DFT results

low-density a-InGaZnO4 (ρ = 5.24 g/cm³), Ga atom (bonded to 4 O; 3.50 Å from the defect) at an O vacancy with one H 3.9 Å away (charge -1; as H on metal; the missing O was bonded to 2 In and 1 Ga; the metals nearest to the vacant site are In at 1.6 Å, In at 2.0 Å, In at 2.9 Å, In at 3.5 Å and Ga at 3.5 Å); HSE06 on r2SCAN geometries (remark: such values missed their lab check; a learned potential made the glass; metals trap two of the electrons, and in HSE06 such forms are almost never as stable as charge +1); ⁷¹Ga quadrupolar coupling constant C_Q: -17.0 MHz
Mo in Im-3m, cleavage through a sheet of Al on Mo sites in the (100) plane, 2.52 Al per nm² or 1 per 4 primitive cells of the plane, neutral cell, cut between atomic planes 1.58 Å apart; PBEsol on rescaled r2SCAN geometries (remark: the same calculation in r2SCAN missed its lab check; may be of another magnetic state); segregation energy per Al atom from the bulk to the relaxed fracture surface (negative for an embrittler): -1.34 eV; change in relaxed work of separation ΔW_sep/W_sep,0 relative to the pure crystal: -7.7 %